Simulation summary

Crystal & Symmetry & Theory & Result \\
\hline
K2AmCl6 & P2_1/c & HSE06 & computed minimum direct band gap 1.83 eV \\
Na2Cu5Si4O14 & P-1 & r²SCAN+U & cell volume per atom 12 Å3/atom \\